Computed values

formula	symmetry	case	theory	result	measured
Bi2OSe2	P4/nmm, #129	-	the single-layer tool (HSE06, on r2SCAN+rVV10's structure)	band gap Eg of an isolated single layer at the HSE06 level 1.26 eV	-
rock-salt ZrB	Fm-3m	(110) surface	the study of adsorption in HSE06+D4 (starting from r2SCAN's structures)	E_ads of CO (HSE06+D4) -2.81 eV	-
Tl2MnCl4	I4/mmm	-	r2SCAN+rVV10	G-modulus 7 GPa; Young modulus 20 GPa	-
L12 NdPt3(111) surface	-	-	the study of adsorption in the RPA (on RPBE's orbitals and structures)	RPA site-preference energy of CO (top minus best other site) 0.01 eV	-
orthorhombic CaMoO3	-	-	DFT-PBEsol	average surface energy γ_avg of the Wulff particle 1.37 J/m^2; area fraction of the dominant facet family in the Wulff shape 25 %; flatness of the minimum-surface-energy crystal shape 1.01; elongation of the Wulff polyhedron 1.01; Wulff shape sphericity Ψ 0.96; formation energy ΔEf for a 5 nm crystallite -2.333 eV/atom	-
Mn2VGe	F-43m, #216	-	DFT-r2SCAN	density 6.76 g/cm³; E_compound − E_competing phases 53 meV per atom; atomization energy per atom 3.95 eV/atom; DOS at the Fermi level 0.20 per eV per atom	-
Cr5Si	P-3m1, #164	-	DFT-PBEsol	bulk modulus B 271 GPa	-
α-cristobalite SiO2	P41212	-	DFT-r2SCAN	G-modulus 43 GPa; Young modulus 65 GPa	shear modulus = 39.1 GPa (α-cristobalite, 298 K, isotropic average), Young's modulus = 65 GPa (low cristobalite, 296 K)